Simulation summary

orthorhombic LaSrBi (Imm2) by WC -> DOS within ~0.2 eV of EF 1.106 states/eV per atom